Calculated properties

DFT-HSE06 predicts that RuCo2CuRh2Al6 (space group Pmm2) has a volume of 12.5 Å3/atom.
MS0 predicts that ordered Cd0.2Zn0.8O (space group I4/mmm) (remark: doubtful: it includes the strain energy of another functional's geometry) has an enthalpy of formation of -1.24 eV per atom.
MACE-MPA-0 (machine-learned potential) predicts that CoPdSi (space group P4/nmm) has a G_Hill of 56.90 GPa, a polycrystalline Young's modulus (Hill) of 153.0 GPa, a stiffness matrix element C11 of 257.3 GPa, a stiffness matrix element C12 of 148.6 GPa, a stiffness matrix element C13 of 105.6 GPa and a stiffness matrix element C33 of 247.0 GPa.
mBEEF gives UPtSn (space group P-62m) (+1.5% uniaxial strain parallel to [1-100]) an average DOS within approximately ±0.2 eV of the Fermi level of 0.793 states/eV per atom, a spin polarization near the Fermi level of 60.77 % and a largest single-site spin moment (m_max) of 2.648 μB.